We ran HSE06 hybrid DFT on near-interface C interstitial in the nitrided SiO2/4H-SiC(11-20) stack (bonded to 1 C + 2 Si at q = +2 and to 4 Si at q = -2, 4H-SiC, 0.9 Å from interface 2) (remark: one site in one model; the defect moves or rebonds away from this site; this method missed its lab check) and found that its E_opt(+1 → 0) above EV of 4H-SiC is 1.76 eV, its lattice relaxation energy following the vertical +1 → 0 transition is 0.61 eV, its E_opt(0 → +1) above EV of 4H-SiC is 0.50 eV, its lattice relaxation energy following the vertical 0 → +1 transition is 0.64 eV and its configuration coordinate displacement ΔQ for the +1/0 transition is 1.8 amu^½ Å.